Formula  Symmetry  System  Functional  Remark  Result
Al₆Au₃Sr₂  P-62m  -  PBEsol  without LO-TO splitting  highest phonon wavenumber at q = 0 (without LO–TO splitting) 362 cm⁻¹
Cu₃Au  I4/mmm  neutral Cu-site vacancy (site 1 of 2), 32-atom cell  PBEsol  -  DOS within ~0.4 eV of E_F 0.307 states/eV per atom